Simulation summary

We ran HSE06 ΔSCF on r²SCAN geometries on an O atom (neighbours Ga at 1.80 Å (which has 4 O), Zn at 1.92 Å (4 O), In at 2.16 Å (5 O); 3.18 Å from the defect) at an O vacancy holding one H (charge +1; as H on metal; the missing O was bonded to 2 In, 1 Ga and 1 Zn; nearest metals Ga at 1.8 Å, Zn at 2.0 Å, In at 2.5 Å, In at 3.1 Å and In at 3.7 Å) in InGaZnO₄ (amorphous, low density, 5.24 g/cm³) (remark: not checked against measurements; a learned potential made the glass; without the cell's charged background, about 0.2 eV higher per unit of positive charge) and found that its ΔEB(O 1s) with respect to the pristine-film O average is -0.92 eV. We ran optB88-vdW//rev-vdW-DF2 on the reaction H2O* + O* → 2 OH* on Si-terminated NbSi2(10-12) (remark: not checked against measurements; the surface itself rearranges) and found that its reaction energy at infinite separation of the adsorbed species is -0.50 eV. We ran ωB97X-D3(BJ) on gaseous Al(N(CH3)2)(C2H5)2 and found that its magnitude of the dipole moment is 0.29 D. We ran transition-state theory on r²SCAN+rVV10 on the reaction O-H* + RuCp2 → O-Ru(C5H5)* + CpH (RuCp2 = bis(cyclopentadienyl)ruthenium) at a full inhibitor layer of butylphosphonic acid (bound by BuPO3H2 + OH* → PC4H10O3* + H2O; 0.7 per nm²) on methylated amorphous SiO₂ with 2.8 Si-CH₃/nm² and 1.4 OH/nm² (model of SiOCH) (1.45 nm² supercell, gas pressure 10 Pa) (remark: not checked against measurements; one patch of a glass that a learned potential made; the slab may have a lower form; with estimated vibrations) and found that its log10 A (s⁻¹), reaction from the adsorbed state, 250 °C is 12.0 and its log10 of the forward rate constant from the adsorbed state (s⁻¹) at 250 °C is -11.4. When a C atom (in C2H5Zn; bonded to 3 H and C) of reacted ZnEt2 (split into C2H5Zn (on Mo) and C2H5 (on Mo)) on Mo(110)-(2×1)-O (θ = 1/2, 3-fold hollow sites) (0.89 nm⁻² coverage) is calculated with r²SCAN on r²SCAN+rVV10 geometries (remark: other products may be lower), the ground-state q_Bader(C) is 0.08 e, the Bader charge of C with the core hole (hole charge included) is -1.09 e and the Bader electrons gained by the adsorbate upon core-hole creation (overestimates the charge transfer) is 0.49. When the reaction CHC(C)O* → CCO* + CH* on Ir(211) is calculated with rev-vdW-DF2 (remark: not checked against measurements), the reaction energy at infinite separation of the adsorbed species is -0.02 eV. When one Mo atom on unsupported 1H-MoS₂ monolayer with three S columns removed around a single ring (adatom binding site, substrate supercell of 75 atoms) is calculated with r²SCAN+rVV10, the E_HOMO − E_vac (atom side) is -5.61 eV and the LUMO energy referenced to vacuum at the atom-bearing face is -4.87 eV. When the gas-phase abstraction MoCl5 + CH3 → MoCl4 + CH3Cl is calculated with ωB97X-D3(BJ), the Mo–Cl bond distance (reacting bond, first reactant) is 2.28 angstrom, the Mayer bond order of the first reactant's reacting molybdenum–chlorine bond is 1.13 and the Hirshfeld charge q_Mo in reactant 1 is 0.65 e. We ran harmonic transition-state theory on optB88-vdW//rev-vdW-DF2 on the surface reaction CH₂OH* → HCHO* + H* on the Al-terminated γ-TiAl(110) surface (remark: the same calculation in rev-vdW-DF2 missed its lab check on barriers) and found that its log₁₀ of the forward rate constant kf (s⁻¹) at 200 °C is 8.9, its log₁₀ of the forward rate constant kf (s⁻¹) at 300 °C is 9.6, its log₁₀ of the forward rate constant kf (s⁻¹) at 400 °C is 10.0 and its log10(k_rev/s⁻¹) at 300 °C, per site at unit coverages is -3.9. We ran r²SCAN+rVV10 on the reaction O-ZnEt* + O3 → O-Zn(OOOEt)* (oxidant's insertion; following O-H* + ZnEt2 → O-ZnEt* + C2H6; the grafted Zn is bonded to one O and one OH of the surface) on OH-covered wurtzite ZnO(0001) with 5.6 bridging OH groups per nm² (surface supercell of 1.08 nm²) (remark: the polar slab has an unscreened field) and found that its Zn-O bond length of the newly formed bond in the product is 1.86 angstrom and its C-O bond length of the newly formed bond in the product is 1.43 angstrom. When the reaction HF(g) → HF(surface, split or whole) on initially adsorbate-free monoclinic HfO₂(1̄11) after uptake of 5.3 HF per nm² (cell area 1.31 nm²) is calculated with HSE06//r²SCAN+rVV10 (remark: not checked against measurements; a rebuilt layer, which a real surface needn't reach), the mean differential reaction energy over the range from zero to this coverage is -1.68 eV and the mean differential reaction energy over the coverage step from 3.1 per nm² to this coverage is -1.46 eV. We ran r²SCAN+rVV10 on the reaction SiH4(g) → SiH3* + H* (dissociative adsorption) at the two atoms of one dimer (bare Si and bare Si) on clean Si(001)-2×1 with a single Ga atom immediately beneath the site (surface supercell of 2.36 nm²) (remark: this method missed its lab check on barriers) and found that its forward reaction barrier from the adsorbed state is 0.27 eV, its ETS relative to separated reactants is -0.13 eV and its activation energy of the reverse reaction is 2.11 eV. When 2H-WSe2 (P63/mmc) with Nb on 4.17% of the W sites (6.7×10²⁰ cm⁻³) (bulk layered crystal, periodic array of neutral dopants, at the undoped r2SCAN+rVV10 lattice, no spin-orbit coupling) is calculated with HSE06 on r²SCAN+rVV10 geometries (remark: not checked against measurements; the sampled k-points may miss some valleys), the EV − EF is 0.282 eV and the EC − EF is 1.708 eV. When the elementary step SiH₂Br* + * → SiHBr* + H* on tetragonal WSi₂(112) with Si termination is calculated with r²SCAN+rVV10//rev-vdW-DF2 (remark: the same calculation in rev-vdW-DF2 missed its lab check; the surface itself rearranges), the forward activation barrier from the adsorbed reactant is 0.57 eV. We ran r²SCAN on oxygen vacancy (V_O) in amorphous indium gallium zinc oxide with In:Ga:Zn = 1:4:1 (174-atom model no. 5, EF = E_CBM, chemical potential from ½O₂) (remark: a learned potential made the glass; not checked against measurements) and found that its minimum formation energy among the sites for charge +2 is 2.42 eV and its minimum formation energy among the sites for charge 0 is 2.32 eV. When the gas-phase reaction SeH(OiPr) → Se + iPrOH is calculated with r²SCAN-D4//PBE0-D3(BJ) (remark: not checked against measurements), the enthalpy of reaction at 298 K is 104.0 kJ mol⁻¹. When the ligand transfer F* + Al(CH3)3 → CH3* + AlF(CH3)2, which hands CH3 to a top Al atom (originally bonded to 3 O and 3 F) on fluorinated α-Al2O3(0001), with 15.3 F per nm² (1.37 nm² cell) is calculated with rev-vdW-DF2//r²SCAN+rVV10 (remark: not checked against measurements; a surface atom is also pulled from its site; the product has a lower form), the energy change of reaction, separated reactants to products after desorption is 1.76 eV and the energy to desorb the gaseous product is 1.55 eV. We ran ωB97M-V//r²SCAN+rVV10 on EtNH2 adsorbed on Si(100)-(2×1), with one Cl on each dimer atom (0.85 intact molecules per nm²) (remark: not checked against measurements) and found that its binding energy to the surface (negative if bound) is -0.58 eV. We ran CCSD(T)//ωB97X-D3(BJ) on the unimolecular decomposition of GeFBr₂(g) to GeFBr(g) and Br(g) (remark: not checked against measurements) and found that its bond strength (BDE, 0 K) is 1.26 eV. We ran PBEsol on rescaled r²SCAN geometries on a free-standing 1.18 nm thick (111) film of Al3Sc (Pm-3m) (5 atomic layers) and found that its electronic density of states at the Fermi energy, N(EF) is 0.366 states/(eV atom). When tetragonal P42/nmc Hf₀.₅Zr₀.₅O₂ with Ca substituting 3.12% of the cation sites and charge-compensating vacancies on 1.56% of the O sites (polar-phase (111) in-plane lattice, ε∥ = 0%, this phase in its lowest-energy epitaxial orientation, single quasirandom Zr₁₆Hf₁₅CaO₆₃ supercell) is calculated with r²SCAN+rVV10, the ECN of Ca is 6.7, the average first-shell bond length of Ca is 2.319 angstrom, the ECN of Hf is 6.5, the average first-shell bond length of Hf is 2.133 angstrom, the ECN of Zr is 6.7 and the average first-shell bond length of Zr is 2.155 angstrom. When the reaction Cu(hfac)2* → Cu(CF3C(O)CC(CF3)O)(hfac)* + H* on Al-terminated θ-CuAl2(001) (hfac: hexafluoroacetylacetonate) is calculated with RPBE//rev-vdW-DF2 (remark: this method puts whole depositions too far uphill), the reaction energy at infinite separation of the adsorbed species is 0.88 eV. We ran harmonic transition-state theory on optB88-vdW//rev-vdW-DF2 on the bond-breaking step that turns adsorbed CH₃CNCH₃ into adsorbed CH₃CNCH₂ plus hydrogen adatom on Al/Ir-terminated IrAl(110) (remark: the same calculation in rev-vdW-DF2 missed its lab check on barriers; a stray imaginary mode, so a lower structure may lie near) and found that its log₁₀ of the forward rate constant kf (s⁻¹) at 200 °C is 2.3, its log₁₀ of the forward rate constant kf (s⁻¹) at 300 °C is 4.1, its log₁₀ of the forward rate constant kf (s⁻¹) at 400 °C is 5.5 and its log10(k_rev/s⁻¹) at 300 °C, per site at unit coverages is 7.2. We ran PBEsol on r²SCAN+rVV10 geometries on a missing N atom at the 180° domain boundary on (213̄0) in wurtzite-phase AlN (defect of charge +1, one per 83 Å² of domain wall, +4% biaxial strain at right angles to the polar axis, IDB* advancing by moving its pre-existing kinks (one every 2½ cells)) (remark: not checked against measurements) and found that its pristine-wall migration barrier for the same area of wall is 0.581 eV.